Task: estimate the r²SCAN result for the (110) surface of CuCo4GaS8 [F-43m] (ending in half a plane of S over 2 Co and, on the other side, ending in half a plane of S over CuCo2GaS4).
Answer: γ_avg 1.26 J/m2 and mean tensile surface stress averaged over in-plane directions -0.5 N/m

Task: estimate the r2SCAN with HSE06 band edges result for La on Ca's site in Ca2Ta2O7 [C2/m].
Answer: number of unpaired electrons (q = +1) 0.00, number of unpaired electrons (q = 0) 1 and number of unpaired electrons (q = -1) 0.00